Computed values

r²SCAN+rVV10 predicts that H-terminated Ge(111) (one H per top Ge atom) with 4.8 H per nm² replaced by F (simulation cell with a 1.25 nm² cross-section parallel to the surface) has a number of back bonds broken in the simulation cell of 0.